Calculated properties

formula; space group; functional; remark; stiffness matrix element C44 [GPa]; Poisson's ratio (Hill); longitudinal sound speed in the polycrystalline material [km s⁻¹]; S-wave velocity of the polycrystalline material [km s⁻¹]; Debye temperature (elastic) [K]
tetragonal KLi2SbSe4; I-42m, #121; PET-OMat-S (machine-learned potential); -; 10.87; 0.299; 3.017; 1.614; 175.7
hexagonal Ca3Sr3As4P2; P-62m, #189; MACE-MPA-0 (machine-learned potential); -; 26.01; 0.252; 4.664; 2.685; 292.6
rhombohedral Ti3N2; R3m, #160; PET-MAD-S 1.6 (machine-learned potential); doubtful: the cell is unstable against strain in DFT; 54.08; 0.285; 7.934; 4.348; 644.0
rhombohedral Ti3MoC4; R-3m, #166; SevenNet-0 (machine-learned potential); -; 149.9; 0.306; 8.688; 4.589; 703.6
rhombohedral Hg7SeTe6; R3m, #160; Stillinger-Weber (force field); -; 13.40; 0.346; 2.792; 1.353; 141.4
tetragonal Au2ZnSiTe4; I-4, #82; GGA-PBEsol; -; 27.78; 0.340; 3.426; 1.685; 184.3
tetragonal ZrLiAg; P4/nmm, #129; MACE-MPA-0 (machine-learned potential); -; 28.76; 0.308; 3.536; 1.864; 233.2
hexagonal Ir2Te; P63/mmc, #194; MACE-MPA-0 (machine-learned potential); doubtful: it relaxed to a cell whose proportions differ from the given one's by over 8%; 58.25; 0.371; 3.710; 1.682; 212.2
rhombohedral Y2PtTe; R3m, #160; PET-OMat-S (machine-learned potential); -; 37.87; 0.300; 3.694; 1.974; 217.3
hexagonal Ta2Ti2MoP5; P-6m2, #187; PET-OMat-S (machine-learned potential); -; 143.1; 0.249; 6.259; 3.620; 480.4
Sr2IrAgC; P4/mmm; MACE-MPA-0 (machine-learned potential); -; 12.40; 0.301; 3.759; 2.006; 230.6
rhombohedral Sr2Au3Ge; R-3m, #166; MACE-MPA-0 (machine-learned potential); -; 11.85; 0.362; 2.652; 1.232; 144.4
tetragonal ZrPd3; I4/mmm, #139; EAM (force field); -; 50.77; 0.428; 4.397; 1.556; 204.2
tetragonal MgPd5Se; P4/mmm, #123; PET-OMat-S (machine-learned potential); -; 53.65; 0.339; 4.454; 2.200; 289.4
rhombohedral La2AsTe; R-3m, #166; SevenNet-l3i5 (machine-learned potential); -; 39.18; 0.308; 3.775; 1.988; 207.9
TiRuAuSn; I-4m2; PET-OMAD-S (machine-learned potential); -; 50.20; 0.367; 4.488; 2.059; 273.1